{"compound": "Au₁₃Cu₂", "space_group": "P1̄", "method": "r2SCAN", "lattice parameter a [Å]": 4.990, "unit cell dimension b [Å]": 7.062, "c lattice constant [Å]": 7.574, "theoretical density [g/cm³]": 17.67, "average nearest-neighbour interatomic distance [Å]": 2.813, "smallest interatomic separation [Å]": 2.807}